compound	symmetry	system	theory	longest Ga–neighbour distance in the first coordination sphere [Å]	average Poisson strain [%]
In3GaAlSb5	Cm	under uniaxial strain of +0.5% in the [100] direction	PBE	2.735	-0.111